Calculated properties

formula  case  method  remark  result
adsorbed C2H4 on bare Ni(111)  adsorbed as the whole molecule, 1.20 per square nanometre  rev-vdW-DF2  -  shortest bond from adsorbate C to surface Ni 1.97 Å
gaseous GaCl2(StBu)  name: (tert-butanethiolato)dichlorogallium  binary-encounter-Bethe (BEB) theory on Hartree-Fock orbitals with an ωB97M-V threshold  this method missed its lab check  peak electron-impact total ionization cross section (TICS) 22.0 Å²
SiF3NH2 + NH3 → SiF2(NH2)2 + HF (gas-phase protonolysis)  -  transition-state theory with Eckart tunneling on CCSD(T)//ωB97X-D3(BJ)  the same calculation in ωB97M-V missed its lab check on rates  decadic logarithm of the reaction rate constant in cm³ per molecule per second at 100 °C in the high-pressure limit -28.5; decadic logarithm of the reaction rate constant in cm³ per molecule per second at 200 °C in the high-pressure limit -25.5; decadic logarithm of the reaction rate constant in cm³ per molecule per second at 300 °C in the high-pressure limit -23.4; decadic logarithm of the reaction rate constant in cm³ per molecule per second at 400 °C in the high-pressure limit -22.0
elementary step CH3CH2I* → C2H5* + I* on (CH3)3CN-covered Mo(110) with 2.9 preadsorbed (CH3)3CN per nm²  supercell area of 1.75 nm²  optB88-vdW//rev-vdW-DF2  the same calculation in rev-vdW-DF2 missed its lab check on clean surfaces' barriers  forward barrier E_a,fwd, referenced to the adsorbed reactant 0.31 eV; E_TS − E(separately adsorbed products) 2.23 eV
diamond (carbon)  substitutional Rh, net spin moment: 0 μB for charge +1, 1 μB for charge 0  r2SCAN meta-GGA  -  mass-weighted displacement ΔQ between charge states +1 and 0 1.37 amu^½ Å; largest shift in atomic position between the relaxed +1 and 0 charge states 0.13 Å
the first transition state in the aqueous cleavage of the Sn-O bond of SnF3-OSn(OH)3 (a cluster model of SnO2) by H2O2 (keeping its O-O bond)  3 further explicit waters, etchant at 1 mol/L, a path on which the metal first binds the new group; at this point: Sn-O forms  ωB97M-V/SMD//B3LYP-D4  -  Sn-O WBO (bond to leaving group) 0.70; intrinsic atomic orbital (IAO) charge on the Sn center 2.05 e; IAO atomic charge on the departing O atom -1.03 e; Wiberg bond order of the Sn–O bond being formed 0.07
the gas-phase protolysis In(CH3)Cl2 + HCl → InCl3 + CH4  -  ωB97M-V//ωB97X-D3(BJ)  this method missed its lab check on activation energies  singlet TS enthalpy relative to isolated reactants (T = 298 K) 56.3 kJ mol⁻¹
cadmium telluride  substitutional P impurity at the Te site neighboring a substitutional As impurity at the Te site, charge +1, Cs symmetry, local vibrational mode: the highest of 4, mainly a stretch of As-P  r2SCAN meta-GGA  -  proportion of the vibrational mode's kinetic energy localised on the phosphorus of the defect 0.76; fraction of the mode's kinetic energy on one As atom 2.31 Å from the defect P atom 0.22; angle of the mode eigenvector to a ⟨111⟩ axis at the defect's phosphorus atom 17 deg